Simulation summary

At the PBE+rVV10L level, Zr₃N (R-3c) ((0001) plane strained biaxially by -2.25%, remaining dimensions unchanged) shows a total density of states (TDOS) at EF of 0.839 states/eV per atom. According to DFT-LDA, MnAuSb (P4/nmm) (cell parameters taken from LiAuSb) (remark: doubtful) has a total density of states (TDOS) at EF of 0.829 states/eV per atom. At the DFT-LDA level, Ba₂TiRuO₆ (Fm-3m) shows a total density of states (TDOS) at EF of 0.387 states/eV per atom, a near-EF spin polarization of -29.46 % and a maximum local spin moment of 1.212 μB. At the r²SCAN level, A15 Mo₃Pt shows a total density of states (TDOS) at EF of 0.827 states/eV per atom. At the GGA-PBEsol level, PdTiGe₂ (Pmm2) shows a total density of states (TDOS) at EF of 0.624 states/eV per atom and a ⟨vF⟩ of 3.648 10⁵ m/s. According to rSCAN, Nb₂S₅ (Cmmm) has a total density of states (TDOS) at EF of 0.653 states/eV per atom. According to DFT-LDA, NbMoSe₃S (P3m1) has a total density of states (TDOS) at EF of 0.514 states/eV per atom. At the DFT-LDA level, TaVO₄ (Cmmm) shows a total density of states (TDOS) at EF of 0.578 states/eV per atom, a near-EF spin polarization of 88.46 % and a maximum local spin moment of 1.397 μB. According to r²SCAN+rVV10, MnBN₂ (P-6m2) has a total density of states (TDOS) at EF of 0.164 states/eV per atom and a ⟨vF⟩ of 0.820 10⁵ m/s. At the DFT-LDA level, GaP (I4mm) (at 1.5 GPa) shows a total density of states (TDOS) at EF of 0.358 states/eV per atom and a ⟨vF⟩ of 8.658 10⁵ m/s. At the r²SCAN level, MnTe (Fm-3m) (+1% (111) biaxial strain) (remark: not the ground state) shows a total density of states (TDOS) at EF of 0.362 states/eV per atom, a ⟨vF⟩ of 6.351 10⁵ m/s, a near-EF spin polarization of 15.91 % and a maximum local spin moment of 4.399 μB. When unstrained MnTe (NiAs type, P63/mmc) is measured, the ordered moment is 5 μB (for Mn). According to GGA-PBEsol, Pb2HfNbO6 (P4/mmm) (-0.5% uniaxial strain along [001]) (remark: doubtful) has a total density of states (TDOS) at EF of 0.418 states/eV per atom.